1. trigonal NbWAlC (P-3m1, No. 164), Ge_Al, 1 in every 8 substituted: r2SCAN-L (remark: doubtful: it includes the strain energy of another functional's geometry) substitution energy E_sub 0.71 eV
2. MgPb2Se3 (P-3m1), Bi substituting for Se (next to 6 Pb), 1 in 12: HSE06 (remark: doubtful: it includes the strain energy of another functional's geometry) substitution energy E_sub 2.57 eV
3. orthorhombic magnesium heptaboride (MgB7) (Imma, No. 74), Hg_B (site 1 of 5), 1 in every 28 substituted: HSE06 (remark: doubtful: it includes the strain energy of another functional's geometry) substitution energy E_sub 7.93 eV
4. monoclinic cobalt metagermanate (CoGeO3) (C2/c, No. 15), Al_Ge, 1 in every 8 substituted: HSE06 (remark: doubtful: it includes the strain energy of another functional's geometry) substitution energy E_sub -2.09 eV
5. hexagonal Ti2ZnN (P63/mmc, No. 194), Pb_Ti, 1 in every 16 substituted: PBEsol substitution energy E_sub 3.41 eV
6. Y4SiAsS2 (P2/m), Sn substituting for Si, 1 in 4: TM (remark: doubtful: it includes the strain energy of another functional's geometry) substitution energy E_sub 0.67 eV
7. tetragonal iron trigallide (FeGa3) (P42/mnm, No. 136), Nb_Fe, 1 in every 8 substituted: PET-OMat-S (machine-learned potential) substitution energy E_sub 1.61 eV
8. cubic CaMgAg4 (F-43m, No. 216), Au_Mg, 1 in every 4 substituted: PBEsol substitution energy E_sub -0.04 eV
9. trigonal SnPt3Se8 (P-3m1, No. 164), In_Pt (site 1 of 2), 1 in every 9 substituted: MS-PBEl (remark: doubtful: it includes the strain energy of another functional's geometry) substitution energy E_sub 0.17 eV
10. RbCrC2O6 (R-3), B substituting for C, 1 in 8: r2SCAN substitution energy E_sub -1.57 eV
11. BaH5O3Br (P4/nmm), F substituting for O (1-fold site), 1 in 12: r2SCAN+D3(BJ)-ATM substitution energy E_sub 1.75 eV
12. PdCuZnAl (P4mm), Ga substituting for Zn, 1 in 8: r2SCAN substitution energy E_sub 0.06 eV
13. tetragonal La2Au4ZnGa3 (P-4m2, No. 115), Li_Ga (5-fold site), 1 in every 12 substituted: r2SCAN (remark: doubtful) substitution energy E_sub 0.49 eV
14. Sc5ZrAu4 (P4/mmm), Ag substituting for Au (site 2 of 2), 1 in 16: OFR2 (remark: doubtful: it includes the strain energy of another functional's geometry) substitution energy E_sub 1.03 eV
15. triclinic CaCu2Sb2O4Se2 (P-1, No. 2), P_Se, 1 in every 8 substituted: PET-OMat-S (machine-learned potential) (remark: doubtful: it includes the strain energy of another functional's geometry) substitution energy E_sub 0.94 eV
16. orthorhombic Ca2BiAsO6 (Cmc21, No. 36), Sb_Bi, 1 in every 4 substituted: HSE06 substitution energy E_sub -0.28 eV